DFT results

Calculations on Mg₂ZrSn [P4/nmm] with r2SCAN+rVV10 yield a volume of 21.9 Å³ per atom.
Calculations on zinc-blende GeSi [F-43m] with HSE06, with r2SCAN's spin-orbit correction yield a calculated band gap in the photodiode of 1.04 eV.
With r2SCANh, of the electrons alone, at long wavelengths, we obtain for Ba₄Nb₂WO₁₂ [R3m] a birefringence of 0.121 and a refractive index of 2.096.
With r2SCAN meta-GGA, we obtain for TiCu₄Ag [F4̄3m] a volume of 13.2 Å³ per atom.
Calculations on Ba₃Tm₄O₉ [R3] with DD-r2SCANH (remark: 4f levels left out) yield an excess of the least direct gap over the band gap by DD-r2SCANH of 0.00 eV.
With r2SCAN meta-GGA, we obtain for LiY₂TlO [P4/mmm] a net magnetic moment of 0.00 μB per atom.
Calculations on Sc₂OsPb [P4/mmm] with r2SCAN+rVV10 yield a shear modulus of 41 GPa and a Young's modulus of 108 GPa.
Calculations on Tl2Se3 [Cc] with r2SCAN meta-GGA yield a shear modulus of 7 GPa and a Young's modulus of 19 GPa.